Within PBEsol on r2SCAN+rVV10 geometries, KNbO₃ in its perovskite form (fully relaxed, R3m, pseudocubic setting, a ≤ b ≤ c) (remark: not checked against measurements; one mode may be slightly unstable) is found to have an average Born effective charge of K along the a axis of 1.16 e, a mean K BEC along b of 1.16 e, an avg. K Born effective charge (BEC, cc component) of 1.16 e, an average Born effective charge of Nb along the a axis of 7.98 e, a mean Nb BEC along b of 7.98 e and an avg. Nb Born effective charge (BEC, cc component) of 7.98 e.